Calculated properties

crystal; symmetry; case; functional; remark; result
Sc2Ni9Ga intermetallic; No. 123; +1.2% biaxial strain in the (001) plane; MACE-MPA-0 (machine-learned potential); -; "total energy per atom referenced to zero strain 2.043 meV per atom; ⟨σ∥⟩ (tension positive) 2.168 GPa"
NiZn7 intermetallic; No. 225; -; GGA-PBEsol; -; DOS within ~0.2 eV of EF 0.255 states/eV per atom
Cu3Ga intermetallic; No. 225; on the lattice of Co3Ga; OFR2; -; "DOS within ~0.2 eV of EF 0.251 states/eV per atom; average band velocity magnitude at EF 12.09 10⁵ m/s"
Mn; No. 229; at 10 GPa; WC; doubtful; net magnetization 0.57 μB/atom
ordered Mo0.5W0.5N; No. 187; at 20 GPa; SCAN; -; DOS within ~0.4 eV of EF 0.501 states/eV per atom
Ti5In intermetallic; No. 65; -0.75% uniaxial strain along [010]; GGA-PBEsol; -; atomic volume 17.2 Å3/atom
W2Ru5Co intermetallic; No. 38; -; OFR2; -; atomic volume 13.5 Å3/atom
NaMoTl2F6; Fm-3m; -; MS1; -; largest single-site spin moment (m_max) 2.568 μ_B
thallium telluride (Tl2Te5); No. 12; -; GGA-PBEsol; -; formation energy from the elements -0.08 eV/atom
GdCN2F; No. 63; on the lattice of LaCN2F; GGA-PBEsol; -; "mean nearest-neighbor separation 1.725 Å; mean Gd-site bond distance (CN = 9) 2.592 Å"
ZnGdAsO; No. 129; -; LC-ωPBE; -; theoretical band gap 6.15 eV
Na3Ba3Sb2Bi; No. 189; +3.6% shear strain between [11-20] and [0001]; GGA-PBEsol; -; average electron effective mass 0.17 m_e